Simulation summary

At the PET-OMat-S (machine-learned potential) level, YZn2AlGa (space group P2221) shows a heat of formation of -0.4 eV per atom.

According to MACE-MPA-0 (machine-learned potential), Hf2TiCrN4 (space group Imma) (Imma order with 62% unlike pairs) has a heat of formation of -1.4 eV per atom.

At the DFT-LDA level, TaHfS2Se2 (space group C2/m) (remark: doubtful: it includes the strain energy of another functional's geometry) shows a heat of formation of -1.3 eV per atom.

According to hybrid DFT (HSE06), YNiAlGa (space group Cmc21) has a heat of formation of -0.7 eV per atom.

At the DFT (PBEsol) level, B<sub>2</sub>Al<sub>3</sub>P<sub>5</sub> (space group No. 160) shows a heat of formation of -0.2 eV per atom.

According to hybrid DFT (HSE06), CoNiAs (space group F-43m) (remark: doubtful: it includes the strain energy of another functional's geometry) has a heat of formation of 0.0 eV per atom.

According to TPSS, Sr<sub>3</sub>TiAl<sub>2</sub>O<sub>9</sub> (space group No. 164) (remark: doubtful: it includes the strain energy of another functional's geometry) has a heat of formation of -2.9 eV per atom.

At the RPA@r²SCAN level, ZrGe2 (space group P4/nmm) shows a heat of formation of -0.4 eV per atom.